Simulation summary

face-centered cubic lithium metal, monocrystalline, zero surface specularity, mean over crystallographic orientations
functional: r²SCAN + a Boltzmann size-effect model
295 K resistivity of a 5 nm-thick film: 18.2 μΩ·cm
295 K resistivity of a 10 nm-thick film: 13.6 μΩ·cm
295 K resistivity of a 20 nm-thick film: 11.1 μΩ·cm
295 K resistivity of a 50 nm-thick film: 9.62 μΩ·cm

4H-silicon carbide [P63mc], oxygen–nitrogen defect pair (O_i–N_i), 4H polytype, charge +2, spin 1/2, about Cs symmetry, nucleus: C with 1 N at 1.39 Å and 3 Si at 1.85 to 1.97 Å, 1.39 Å from the atom with the most spin
functional: HSE06
¹³C isotropic hyperfine parameter a_iso: -11.1 MHz
dipolar ¹³C hyperfine coupling constant T (A∥ = a_iso + 2T): 11.7 MHz
site spin magnetisation (Voronoi-cell integration): 0.110 electrons
PAW-sphere p spin population of the atom: 0.050 electrons

CH2C(C)CC(CH)CH on the (10-15) surface of ruthenium
functional: optB88-vdW//rev-vdW-DF2
remark: the same calculation in rev-vdW-DF2 missed its lab check
formation energy referenced to gas-phase CH4 and H2: 7.35 eV

surface-bound SiClI on (10-11)-oriented hexagonal MoSi2 with silicon termination
functional: rev-vdW-DF2
remark: this method missed its lab check; the surface itself rearranges
formation energy w.r.t. HCl(g) + SiH4(g) + HI(g) + H2(g): -2.73 eV

amorphous Ga2O3, H atom (neighbours Ga at 1.58 Å (which has 3 O); nearest O at 2.79 and 2.94 Å) at an O vacancy holding one H (charge 0; as H on metal; the missing O was bonded to 3 Ga; nearest metals Ga at 1.9 Å, Ga at 2.0 Å, Ga at 2.4 Å, Ga at 3.4 Å and Ga at 3.6 Å)
functional: HSE06 on r²SCAN geometries
remark: a learned potential made the glass; it may ionize in a larger cell; this form is never the stable one in HSE06
s-orbital spin population in the atom's PAW sphere: -0.010 electrons

Pca2₁ ZrO2 with 6.25% Sc on cation sites, compensated by vacancies on 1.56% of O sites, εxx = εyy = 0% referred to the polar phase's (001) plane, this phase's own lowest-energy orientation, one SQS realization, Zr30Sc2O63
functional: HSE06 on r²SCAN+rVV10 geometries
remark: not checked against measurements
theoretical energy gap (counting any defect levels): 4.92 eV

dissociative (e,2e) reaction of gas-phase CHFCl leading to neutral CHF and the Cl⁺ ion
functional: ωB97M-V//ωB97X-D3(BJ)
remark: not checked against measurements
thermochemical reaction threshold ΔE(0 K): 16.41 eV

gaseous Ti(C13H15)(C7H7) (C13H15 has SMILES CC(C)(C)[c-]1ccc2ccccc21, C7H7 has SMILES C1=CC=C[CH-]C=C1), from the crystal with space group P21/c, 4 formula units per primitive cell, hypothetical packing copied from the Zr analogue
functional: rev-vdW-DF2
electric dipole moment: 1.84 D
average titanium–carbon bond length: 2.271 Å

a free-standing (101) film of 3 cation layers cut from rutile (P42/mnm) GeO2, bare
functional: r²SCAN+rVV10
remark: not checked against measurements; it may have no barrier to the lower form; only metastable
⟨d_bond⟩ in cation layer 1 from the surface (both faces averaged): 1.797 Å
⟨d_bond⟩ in cation layer 2 from the surface (both faces averaged): 1.876 Å

a-InGaZnO (In:Ga:Zn = 2:3:1), Ga atom (neighbours O at 1.81, 1.84 and 1.91 Å; nearest metal Ga at 3.04 Å; 1.77 Å from the defect) with the most spin in its sphere at an O vacancy (charge +1; the missing O was bonded to 1 In and 2 Ga; nearest metals Ga at 1.8 Å, Ga at 2.0 Å, In at 2.3 Å, Ga at 3.4 Å and Zn at 3.6 Å)
functional: HSE06 on r²SCAN geometries
remark: a learned potential made the glass; this form is never the stable one in HSE06
s-orbital spin population in the atom's PAW sphere: 0.103 electrons
atomic p spin population (PAW sphere): 0.100 electrons
l = 2 spin population in the atom's PAW augmentation sphere: 0.008 electrons

Si2H6 adsorbed at the bare (10-10) facet of AlN, coverage 1.08 per nm², reacted: split into Si2H4 (on N) and 2 × H (on Al), 2 Si-H bonds opened
functional: ωB97M-V//r²SCAN+rVV10
remark: not checked against measurements; other products may be lower
adsorption energy of the reacted state relative to the gas-phase molecule (negative if exothermic): -4.50 eV

bcc Mo(110)/Mo(110) interface with 12.5 × 10¹⁴ B atoms/cm² between the two sides, layers listed bottom to top, close-packed directions aligned
functional: PBEsol + Landauer transport
remark: the same calculation in r2SCAN missed its lab check on sharp joins of pure metals; an idealized interface
AR: 1.67 fΩ m²
mean electron reflectivity: 66.6 %
conductance per area from the Landauer formula: 0.3989 ×10¹⁵ S/m²

adsorbed NH3 on a fluorinated monoclinic ZrO2 (-111) surface carrying 18.0 F atoms per nm², undissociated, 0.75 molecules/nm²
functional: RPBE-D3//r²SCAN+rVV10
remark: not checked against measurements; the surface is metastable, as it has a lower form; a bond of the surface opens
binding energy to the surface (negative if bound): -1.07 eV

diffusion of the interstitial N along the Σ5 (310)[001] symmetric tilt grain boundary in CsCl-type IrAl
functional: r²SCAN
remark: not checked against measurements
migration barrier along [001]: 0.61 eV
migration barrier along [1-30]: 3.31 eV
lowest activation energy for migration along the boundary minus that in the bulk: 0.13 eV
migration barrier in the easiest direction minus the bulk's, plus the segregation energy: -2.84 eV

P on Sn's site in free-standing monolayer 1T-SnS2
functional: HSE06
remark: a lower bound, as the guest's own compounds aren't counted; not checked against measurements
neutral-defect formation energy (tin-rich, P from black phosphorus): 2.27 eV
neutral-defect formation energy (sulfur-rich, P from black phosphorus): 0.91 eV

pristine copper (111) substrate, Si atom (bonded to 3 H and N) of intact adsorbed trisilylamine, 1.14 nm⁻² coverage
functional: RPBE ΔSCF on r²SCAN+rVV10 geometries
remark: not checked against measurements
ΔEB(Si 2p3/2) relative to Si bound to 3 H and N in gaseous SiH3(NSi2H6), after adding the work function Φ of the adsorbate-free surface: -1.38 eV

diffusion of the Si self-interstitial along the coincidence interface of Si-terminated CoSi2(111) with β-Si3N4(0001), 4:1 surface unit cells, twist angle 0°, in-plane strain in Si3N4 of -1.2% and -1.2%
functional: RPBE
remark: the same calculation in r2SCAN missed its lab check; an idealized interface; the defect's lowest form includes an antisite, and might come apart
migration barrier along [-101]: 2.05 eV
migration barrier along [1-21]: 2.05 eV
lowest activation energy for migration along the boundary minus that in the bulk: -0.56 eV
migration barrier in the easiest direction minus the bulk's, plus the segregation energy: -1.14 eV

gas-phase dissociation AuMe(N2)⁺ → AuMe⁺ + N2
functional: ωB97M-V//ωB97X-D3(BJ)
remark: not checked against measurements
D(0 K): 0.78 eV

Cu2O(100) with 5.6 bridging OH per nm² (a model of copper's native oxide), reaction Hf(NMe2)4 → Hf(NMe2)3* + NMe2* (Hf(NMe2)4 = tetrakis(dimethylamido)hafnium) at a full inhibitor layer of bis(dimethylamino)dimethylsilane (bound by SiMe2(NMe2)2 + H* → SiC4H12N* + C2H7N; 1.4 per nm²), 1.43 nm² cell, gas at 10 Pa
functional: transition-state theory on optB88-vdW//r²SCAN+rVV10
remark: not checked against measurements; from a constrained structure, not a true saddle; in the adsorbed product the ligand only bridges to the surface; the product can fall back, so it assumes a further step that takes 1 s; with estimated vibrations
log10 of net reaction events per site per second at 150 °C, disregarding competing reactions: -27.3
log10 of net reaction events per site per second at 250 °C, disregarding competing reactions: -25.6
log10 of net reaction events per site per second at 350 °C, disregarding competing reactions: -24.5

non-crystalline SiO2 having 1.4 free OH groups per nm² of surface, one impact of a neutral 25 eV Ar atom, incident along the normal, aimed at a point 0.1 Å from the highest Si atom, on a line that passes 1.28 Å from O at the top and 1.96 Å from H 0.1 Å above the top, slab at 0 K, at the moment of the greatest force on the projectile
functional: r²SCAN+rVV10 on r²SCAN geometries
remark: not checked against measurements; one trajectory, not a mean; a learned potential made the glass
potential energy U, with U = 0 for the slab at rest and the projectile infinitely far away: 11.87 eV

monoclinic (P21/c) ZrO2 with Al on 6.25% of the cation sites and F on 3.12% of the anion sites, stress-free, one quasi-random Zr30Al2O62F2 cell
functional: PBEsol
average low-frequency dielectric constant at constant strain: 20.3
lowest principal clamped static permittivity ε^S: 16.6
middle principal static relative permittivity at fixed strain: 21.4
highest principal component of the static clamped-strain permittivity: 22.8

amorphous InGaZnO4 of low density (5.53 g/cm³), O atom (bonded to 2 Ga and 1 Zn; 3.18 Å from the defect) at interstitial H (charge +1; as a hydroxyl; nearest metals Ga at 2.4 Å, Ga at 2.6 Å, Zn at 2.6 Å, Zn at 2.9 Å and Ga at 3.0 Å)
functional: LAK on r²SCAN geometries
remark: such values missed their lab check; a learned potential made the glass
¹⁷O quadrupole coupling constant (C_Q): 5.15 MHz

perovskite-type NdScO3, single-domain Pnma phase at 0 K, lattice fixed at its stress-free parameters, a ≤ b ≤ c in pseudocubic notation
functional: r²SCAN+rVV10 with PBEsol's Born charges and ε∞
smallest principal value of the zero-frequency dielectric tensor: 22.2
second-largest principal static dielectric constant: 23.9
largest principal zero-frequency dielectric constant: 25.7

the gas-phase dissociative ionization e⁻ + WClBr3 → WBr3 + Cl⁺ + 2 e⁻
functional: B2GP-PLYP-D3(BJ)//ωB97X-D3(BJ)
remark: not checked against measurements
thermochemical reaction threshold ΔE(0 K): 16.89 eV

amorphous In2O3, O atom (bonded to 4 In at 2.17 to 2.36 Å), pristine structure from quench run 4
functional: HSE06 on r²SCAN geometries
remark: such values missed their lab check; a learned potential made the glass
¹⁷O quadrupole coupling constant (C_Q): 2.71 MHz

first transition state in the aqueous cleavage of the Si-N bond of Si(NH2)2-NH in the ring Si(NH2)2NH(SiH2NH)2 (a cluster model of silicon nitride) by H3PO4, 3 further explicit waters, etchant at 1 mol/L, associative path; at this point: Si-O forms
functional: ωB97M-V/SMD//B3LYP-D4
Wiberg bond index of the Si–N bond to the leaving group: 0.78
q_IAO(central Si): 1.73 e
IAO partial charge of the leaving nitrogen atom: -1.20 e
Wiberg bond index (WBI) for the incipient Si–O bond: 0.15

β-Si3N4(0001) with 6.0 NH2 and 6.0 NH per nm², reaction N-SiH3* + N → N-SiH2* + NH (hydrogen abstraction by a radical; following N-H* + SiH3(NiPr2) → N-SiH3* + HNiPr2; the grafted Si is bonded to one NH of the surface), 1.50 nm² cell
functional: r²SCAN+rVV10
remark: not checked against measurements
reaction energy after byproduct desorption, relative to the separated reactants: 0.27 eV
pre-desorption reaction energy E_rxn (vs. separated reactants): 0.02 eV
volatile by-product desorption energy: 0.25 eV

suspended 6-cation-layer-thick TiO2 membrane cut parallel to the (001) plane of anatase (I41/amd), 2×2 lateral supercell (A = 57 Å²), top and bottom surfaces each carrying 3 HCl
functional: one-shot HSE06 on r²SCAN+rVV10 orbitals and geometries
remark: not checked against measurements; sensitive to the arrangement of H; one-shot gaps come out too wide in this compound; the k-mesh can miss a band edge
electron affinity referenced to the higher of the slab's two vacuum levels: 5.05 eV
electron affinity Eea of the termination with the lower vacuum energy: 5.02 eV
theoretical energy gap (counting any surface states): 3.41 eV

the reaction TiF* + H* → Ti* + HF* on Al-terminated Al3Ti(110)
functional: r²SCAN+rVV10//rev-vdW-DF2
remark: the same calculation in rev-vdW-DF2 missed its lab check; a lower minimum lies just before the saddle
activation energy relative to the separately adsorbed reactants: 2.47 eV

HZO [Pc], substitutional gallium impurity at the hafnium site, polar orthorhombic phase, Hf and Zr in alternate (001) planes, charge -2, spin 1/2, about C1 symmetry, nucleus: O with 1 Ga at 1.96 Å, 1 Hf at 2.07 Å and 1 Zr at 2.09 Å, 1.96 Å from the atom with the most spin
functional: HSE06
remark: this charge is never the stable one
¹⁷O hyperfine coupling (Axx + Ayy + Azz)/3: -93.0 MHz
¹⁷O axial hyperfine parameter b with A∥ = a + 2b: -9.38 MHz
site spin magnetisation (Voronoi-cell integration): 0.066 electrons
s-orbital spin population in the atom's PAW sphere: 0.010 electrons
PAW-sphere p spin population of the atom: 0.045 electrons

CoCl2 surface with (10-14) orientation, reaction Co* + en(g) → Co(en)* (en = ethylenediamine) at a top Co atom (originally bonded to 5 Cl), simulation cell with a 1.49 nm² cross-section parallel to the surface
functional: rev-vdW-DF2//r²SCAN+rVV10
remark: not checked against measurements
energy of reaction for ligand uptake: -1.75 eV

gaseous Hf(NMe2)2(OEt), name: bis(dimethylamido)(ethoxo)hafnium
functional: binary-encounter-Bethe (BEB) theory on Hartree-Fock orbitals with an ωB97M-V threshold
remark: not checked against measurements; Hartree-Fock's electronic state may differ from DFT's
Maxwell-averaged electron ionisation rate coefficient ⟨σv⟩ at Te = 2 eV: 2.1e-15 m³/s
Maxwell-averaged electron ionisation rate coefficient ⟨σv⟩ at Te = 3 eV: 9.4e-15 m³/s
Maxwell-averaged electron ionisation rate coefficient ⟨σv⟩ at Te = 5 eV: 4.4e-14 m³/s
Maxwell-averaged electron ionisation rate coefficient ⟨σv⟩ at Te = 10 eV: 2e-13 m³/s